First-principles data

compound  space group  functional  result  expt.
hexagonal Ti4SiN3  P63/mmc, hexagonal  r²SCAN  calculated density 4.99 g/cc; energy relative to competing phases 32 meV atom⁻¹; cohesion energy 6.34 eV/atom; N(EF) 0.45 per eV per atom  -
orthorhombic MnRh4Zn3  Pmmm, orthorhombic  r²SCAN  calculated density 10.27 g/cc; energy relative to competing phases 7 meV atom⁻¹; cohesion energy 4.12 eV/atom; N(EF) 0.55 per eV per atom  -
monoclinic BaPbSi2O6  P21, monoclinic  r²SCAN  calculated density 5.18 g/cc; energy relative to competing phases 34 meV atom⁻¹; cohesion energy 5.89 eV/atom  -
C40 titanium disilicide  P6222, hexagonal  r²SCAN  calculated density 4.12 g/cc; energy relative to competing phases 39 meV atom⁻¹; cohesion energy 5.17 eV/atom; N(EF) 0.39 per eV per atom  TiSi2 (orthorhombic, Fddd): density 4.13 g/cm³ (X-ray density)
orthorhombic K2SiN2  Ibam, orthorhombic  r²SCAN  calculated density 2.71 g/cc; energy relative to competing phases 5 meV atom⁻¹; cohesion energy 3.89 eV/atom  -
hexagonal Zr6CoGa2  P-62m, hexagonal  r²SCAN  calculated density 6.94 g/cc; energy relative to competing phases 12 meV atom⁻¹; cohesion energy 5.35 eV/atom; N(EF) 0.96 per eV per atom  -
orthorhombic AlTi2O5  Cmcm, orthorhombic  r²SCAN+U  calculated density 3.86 g/cc; energy relative to competing phases 37 meV atom⁻¹  -
orthorhombic Zr3WN6  Cmc21, orthorhombic  r²SCAN  calculated density 7.19 g/cc; energy relative to competing phases -11 meV atom⁻¹; cohesion energy 6.79 eV/atom  -
KAlTiO4  P31c  r²SCAN  calculated density 2.58 g/cc; energy relative to competing phases 16 meV atom⁻¹; cohesion energy 5.98 eV/atom  -
orthorhombic Ca2Pd4In3  Cmce, orthorhombic  r²SCAN  calculated density 7.60 g/cc; energy relative to competing phases 13 meV atom⁻¹; cohesion energy 3.81 eV/atom; N(EF) 0.40 per eV per atom  -
orthorhombic ScAsTe  Pnma, orthorhombic  r²SCAN+rVV10  calculated density 6.17 g/cc; energy relative to competing phases 22 meV atom⁻¹; cohesion energy 4.40 eV/atom  -
triclinic C12H5N18  P-1, triclinic  r²SCAN+rVV10  calculated density 2.04 g/cc; energy relative to competing phases 139 meV atom⁻¹; cohesion energy 5.40 eV/atom; N(EF) 0.06 per eV per atom  -
Ba2YFeO5  P21/c  r²SCAN+U  calculated density 5.51 g/cc; energy relative to competing phases -6 meV atom⁻¹  -
monoclinic Pb2Cu(PO4)2  C2/m, monoclinic  r²SCAN+U  calculated density 5.79 g/cc; energy relative to competing phases 5 meV atom⁻¹  -
cubic Cd6SbO8  Fm-3m, cubic  r²SCAN  calculated density 7.24 g/cc; energy relative to competing phases 15 meV atom⁻¹; cohesion energy 3.40 eV/atom; N(EF) 0.07 per eV per atom  -
tetragonal RbLaSe4  P4/nbm, tetragonal  r²SCAN+rVV10  calculated density 5.00 g/cc; energy relative to competing phases 7 meV atom⁻¹; cohesion energy 4.06 eV/atom  -